First-principles data

Q: What does LDA give for HfSn2Se4Te2 [C2/m] (remark: doubtful: it includes the strain energy of another functional's geometry)?
A: The energy of mixing from Hf3Se4Te2 and Sn3Se4Te2 in the C2/m structure is -4.212 meV/atom.